First-principles data

## monoclinic Tl₂Sr₂USe₆ [#12]
r2SCAN+rVV10 results
energy above hull (E_hull): 79 meV/atom
cohesive energy: 4.17 eV/atom
density: 6.02 g/cm^3
formation energy per atom including spin-orbit coupling: -1.365 eV/atom